DFT results

According to r²SCAN, CsPd3HgO2 in R-3m has a volume of 24.7 A^3/atom.
According to r²SCAN, CaTc2Si2 in I4/mmm has a volume of 17.4 A^3/atom.